| Compound | Space group | Theory | Result | observed |
|---|---|---|---|---|
| sodium teflate | P4/n, #85 | r²SCAN+rVV10 | ρ 3.80 g/cm^3; energy relative to competing phases 71 meV per atom; cohesive energy Ec 3.53 eV/atom | - |
| PtCuZnGa | F-43m, #216 | r²SCAN+rVV10 | ρ 12.05 g/cm^3; cohesive energy Ec 4.12 eV/atom; electronic DOS g(EF) 0.265 per eV per atom | - |
| KNiCu5AlAs2 | R3m, #160 | r2SCAN meta-GGA | ρ 6.18 g/cm^3; energy relative to competing phases 13 meV per atom; cohesive energy Ec 3.71 eV/atom; electronic DOS g(EF) 0.21 per eV per atom | - |
| Ba2Ir9Al9 | Amm2, #38 | r²SCAN+rVV10 | ρ 11.31 g/cm^3; energy relative to competing phases 94 meV per atom; cohesive energy Ec 6.15 eV/atom; electronic DOS g(EF) 0.28 per eV per atom | - |
| CsCa4Nb5WO20 | P-1, #2 | r2SCAN meta-GGA | ρ 4.47 g/cm^3; energy relative to competing phases 56 meV per atom; cohesive energy Ec 6.41 eV/atom | - |
| LaNi3Ge3 | P4/nmm, #129 | r2SCAN meta-GGA | ρ 7.96 g/cm^3; energy relative to competing phases 57 meV per atom; cohesive energy Ec 4.74 eV/atom; electronic DOS g(EF) 0.56 per eV per atom | - |
| Co2NiSi6 | Immm, #71 | r2SCAN meta-GGA | ρ 5.06 g/cm^3; energy relative to competing phases -5 meV per atom; cohesive energy Ec 5.11 eV/atom; electronic DOS g(EF) 0.21 per eV per atom | - |
| Zr3Tl2B4 | C2/m, #12 | r2SCAN meta-GGA | ρ 9.07 g/cm^3; energy relative to competing phases 75 meV per atom; cohesive energy Ec 5.79 eV/atom; electronic DOS g(EF) 0.37 per eV per atom | - |
| Ba2BiO2(AsO4) | Cmc2_1, #36 | r2SCAN meta-GGA | ρ 5.75 g/cm^3; energy relative to competing phases 45 meV per atom; cohesive energy Ec 4.86 eV/atom | - |
| CuIrTe4 | P2/m, #10 | r²SCAN+rVV10 | ρ 8.71 g/cm^3; energy relative to competing phases 55 meV per atom; cohesive energy Ec 3.78 eV/atom; electronic DOS g(EF) 0.43 per eV per atom | - |
| Ni12Au7Ga4 | C2/m, #12 | r2SCAN meta-GGA | ρ 12.22 g/cm^3; energy relative to competing phases 101 meV per atom; cohesive energy Ec 4.06 eV/atom; electronic DOS g(EF) 0.54 per eV per atom | - |
| titanium aluminide | C2/m, #12 | r2SCAN meta-GGA | ρ 3.86 g/cm^3; energy relative to competing phases 21 meV per atom; cohesive energy Ec 4.56 eV/atom; electronic DOS g(EF) 0.63 per eV per atom | TiAl (L1_0, P4/mmm): cohesive energy = 4.51 eV per atom; TiAl (P4/mmm): density = 3.9 g/cm³ |
| BiZn2Ta3O12 | P-421m | r2SCAN meta-GGA | ρ 8.40 g/cm^3; energy relative to competing phases 49 meV per atom; cohesive energy Ec 5.85 eV/atom | - |
| PbSbF7 | P2_1, #4 | r2SCAN meta-GGA | ρ 5.54 g/cm^3; energy relative to competing phases 24 meV per atom; cohesive energy Ec 3.83 eV/atom | - |
| Zn25Be2S26 | Imm2, #44 | r2SCAN meta-GGA | ρ 4.00 g/cm^3; energy relative to competing phases 49 meV per atom; cohesive energy Ec 3.22 eV/atom | - |
| La2MgGe2 | P4/mbm, #127 | r2SCAN meta-GGA | ρ 5.69 g/cm^3; energy relative to competing phases -22 meV per atom; cohesive energy Ec 4.32 eV/atom; electronic DOS g(EF) 0.34 per eV per atom | - |
| BeAs2O6 | C2, #5 | r2SCAN meta-GGA | ρ 3.88 g/cm^3; energy relative to competing phases -4 meV per atom; cohesive energy Ec 4.59 eV/atom | - |
| TiVGaGeC | Pnma, #62 | r2SCAN meta-GGA | ρ 6.14 g/cm^3; energy relative to competing phases 35 meV per atom; cohesive energy Ec 5.31 eV/atom; electronic DOS g(EF) 0.29 per eV per atom | - |
| Sc2Se | P4/nmm, #129 | r2SCAN meta-GGA | ρ 4.22 g/cm^3; energy relative to competing phases 39 meV per atom; cohesive energy Ec 4.71 eV/atom; electronic DOS g(EF) 0.82 per eV per atom | - |
| Zn8SnS8Cl4 | P-42m, #111 | r²SCAN+rVV10 | ρ 3.82 g/cm^3; energy relative to competing phases 21 meV per atom; cohesive energy Ec 3.24 eV/atom | - |
| W5OsSi2 | P4mm | DFT-LDA | ρ 16.82 g/cm^3; energy relative to competing phases 116 meV per atom; electronic DOS g(EF) 0.71 per eV per atom | - |
| SrTh2SiBi2 | P-3m1, #164 | r²SCAN+rVV10 | ρ 8.34 g/cm^3; energy relative to competing phases 62 meV per atom; cohesive energy Ec 4.95 eV/atom; electronic DOS g(EF) 0.24 per eV per atom | - |
| radium carbonate | P2_1/m, #11 | r²SCAN+rVV10 | ρ 5.72 g/cm^3; energy relative to competing phases 17 meV per atom; cohesive energy Ec 5.97 eV/atom | - |
| ditantalum nitride | P-3m1, #164 | r2SCAN meta-GGA | ρ 15.58 g/cm^3; cohesive energy Ec 7.81 eV/atom; electronic DOS g(EF) 0.374 per eV per atom | Ta2N (P63/mmc): density = 15.6 g/cm³ (300 K, bulk material), cohesive energy = 7.98 eV per atom (atomization enthalpy at 298 K, thermochemical cycle) |